DFT results

Crystal & Symmetry & System & Method & Remark & Result & measured \\
\hline
yttrium aluminum oxide (YAlO$_3$) & R32, no. 155 & Mg$_{Al}$ defect, 1 in 8 & r2SCAN & - & net magnetic moment of the simulation cell (spin only) 1 Bohr magnetons; largest on-site spin moment 0.097 Bohr magnetons & - \\
GeBi$_2$Te$_4$ & R$\bar{3}$m, no. 166 & 2D form, 1 layer & HSEsol & - & ionization energy 5.6 eV & - \\
sodium magnesium chloride (Na$_2$MgCl$_4$) & Pbam, no. 55 & (100) facet, 6.9 Å film & PET-MAD-S 1.6 (machine-learned potential) & - & specific surface energy 0.4 J m⁻² & - \\
SnPb$_2$SeTe$_2$ & P$\bar{3}$m1, no. 164 & (11$\bar{2}$0) facet, 8.9 Å film & WC & doubtful: it includes the strain energy of another functional's geometry & specific surface energy 0.4 J m⁻² & - \\
MnFe$_2$Ni$_9$ intermetallic & P4/mmm, no. 123 & - & PBE & - & DOS within ~0.4 eV of E$_F$ 0.811 states/eV per atom; electron spin polarization in an energy window around E$_F$ -34.44 %; largest on-site spin moment 3.192 Bohr magnetons & - \\
c-BN & - & (110) facet, 9.0 Å film & PBE0@PBE & - & conduction band minimum below the vacuum level 3.5 eV & BN (cubic, F-43m): electron affinity = -0.3 eV \\
AgAuSSe & R3m, no. 160 & (11$\bar{2}$0) facet, 8.0 Å film & LDA & - & average distance from each atom to its closest neighbor 2.377 Å; height difference between the highest and lowest nuclei in the film 6.637 Å; shortest interatomic distance 2.290 Å & - \\
InGaAsBi & R3m, no. 160 & (11$\bar{2}$0) facet, 8.8 Å film & PBEsol & - & ionization energy 4.4 eV & - \\
titanium niobium nitride (TiNbN$_2$) & Pmm2, no. 25 & - & r2SCAN & - & DOS within ~0.4 eV of E$_F$ 0.543 states/eV per atom & - \\
Cd$_2$AsPSe$_6$ & - & 2D form & HSE06@PBE & - & computed maximum bandgap in the neighbourhood of the Fermi energy 2.189 eV; computed HOMO-LUMO energy gap ΔE$_{HL}$ 2.189 eV & - \\
Ir$_4$Pd intermetallic & C2/m, no. 12 & (100) facet, 4.0 Å film & PBE & - & average distance from each atom to its closest neighbor 2.622 Å; height difference between the highest and lowest nuclei in the film 3.093 Å; shortest interatomic distance 2.576 Å & - \\
RbSO2F & P2_1/m & H_O center, 12.5% H doping & r2SCAN & - & computed maximum bandgap in the neighbourhood of the Fermi energy 1.681 eV; computed HOMO-LUMO energy gap ΔE$_{HL}$ 1.655 eV & - \\
TaNiSi2 & Pmn21 & (100) surface, 8.2 Å film & r2SCAN & - & DOS within ~0.2 eV of E$_F$ 0.392 states/eV per atom & - \\
SnSiTe & P4/nmm, no. 129 & 2D form, 2 layers & rVV10 & - & DOS within ~0.2 eV of E$_F$ 0.479 states/eV per atom & - \\
GaAlNAs & P3m1, no. 156 & V$_{As}^{0}$ defect (next to 3 Al and 1 Ga), 32-atom cell, from the pure elements & PBEsol & doubtful: it includes the strain energy of another functional's geometry & E$_f$ 1.3 eV & - \\
lithium hydride (LiH) & Fm$\bar{3}$m, no. 225 & (110) facet, 4.2 Å film & PBE+D4 & - & ionization energy 4.0 eV & - \\
Sn3Si4 & R3m & - & PBE & - & cell parameter a 4.223 Å; lattice parameter c 72.82 Å & - \\
ordered Cd$_{0.5}$Hg$_{0.5}$S$_{0.5}$Se$_{0.5}$ & R3m, no. 160 & (11$\bar{2}$0) facet, 8.4 Å film & HSEsol & - & computed energy band gap 1.9 eV & - \\
body-centered tetragonal In & - & (001) facet, 8.6 Å film & PBE & - & workfunction 4.0 eV & In (I4/mmm): work function = 4.2 eV (clean surface in vacuum) \\
C$_2$Si & P3m1, no. 156 & - & LDA & - & computed minimum direct band gap 3.143 eV & - \\
Al$_2$B$_3$P$_5$ & Cm, no. 8 & (010) facet, 5.1 Å film & PBEsol & - & conduction band minimum below the vacuum level 4.9 eV & - \\
wurtzite SnC & - & Sn$_{C}^{0}$ defect, 36-atom cell, C-rich & PBE+D3 & doubtful: it includes the strain energy of another functional's geometry & E$_f$ 1.2 eV & - \\
W4SSe7 & P3m1 & neutral W vacancy (site 1 of 4), 36-atom cell & PBE+D3(BJ) & - & computed HOMO-LUMO energy gap ΔE$_{HL}$ 0.000 eV & - \\
HfO2 & - & (100) film, about 10 Å thick, with S for the outermost O & PBE & - & ionization energy 6.6 eV & - \\
WMoGeSi3 & Amm2 & (010) surface, 4.6 Å film & PBEsol & doubtful: it includes the strain energy of another functional's geometry & specific surface energy 2.3 J m⁻² & - \\
In$_3$PAsSb & P3m1, no. 156 & S$_{As}$ defect (site 2 of 2), 16.7% S & PBE & - & computed maximum bandgap in the neighbourhood of the Fermi energy 0.232 eV & - \\
Au & - & (111) film, about 12 Å thick & PBEsol & - & workfunction 5.3 eV & - \\
Li$_5$NCl$_2$ & R$\bar{3}$m, no. 166 & (11$\bar{2}$0) facet, 3.6 Å film & HSE06 & - & ionization energy 3.8 eV & - \\
Ta3B2 & P4/mbm & (100) surface, 12.4 Å film & r2SCAN & - & workfunction 4.1 eV & - \\
fcc Co & - & (001) facet, 19.1 Å film & r2SCAN & - & DOS within ~0.2 eV of E$_F$ 0.671 states/eV per atom; electron spin polarization in an energy window around E$_F$ -63.27 %; largest on-site spin moment 2.004 Bohr magnetons & - \\
ordered Sn$_{0.125}$Ge$_{0.75}$Si$_{0.125}$ & P3m1, no. 156 & Ge$_{Sn}^{0}$ defect, 32-atom cell & PBE & - & DOS within ~0.4 eV of E$_F$ 0.069 states/eV per atom & - \\
barium lead arsenide (Ba$_2$PbAs$_2$) & Cmc2$_1$, no. 36 & (100) facet, 4.5 Å film & PBEsol & - & computed energy band gap 1.1 eV & - \\